Computed values

Rh(acac)(cod)/H₂ thermal ALD process for Rh on Rh(111), doses: 10 Pa for 2 s then 100 Pa for 10 s, with 5 s purges, acac: acetylacetonate, cod: 1,5-cyclooctadiene by a mean-field microkinetic model on optB88-vdW//rev-vdW-DF2 (worse than guessing on published processes) (remark: this model missed its lab check; the model has no sink for the precursor's carbon, so any that stays limits growth; self-limited growth) → net Rh growth per cycle (400 °C) 1.7 atoms/nm²